First-principles data

HSE03 run on Li12Cl9I2Br (space group C2/m) (remark: doubtful: it includes the strain energy of another functional's geometry) finished: energy of mixing from Li4Cl3Br and Li4Cl3I in the R-3m structure = 0.986 meV/atom